Calculated properties

polar orthorhombic HfO2 (space group 29) with cation-site Gd at 6.25% and compensating O vacancies on 1.56% of the O sublattice (epitaxial constraint: polar phase (111), biaxial strain -1%, orientation of lowest energy for this phase, 1 SQS, Hf30Gd2O63) was studied in r2SCAN+rVV10, where its mean atomic charge of Gd from Bader analysis equals 2.19 e, its mean atomic charge of Hf from Bader analysis equals 2.72 e and its mean atomic charge of O from Bader analysis equals -1.37 e.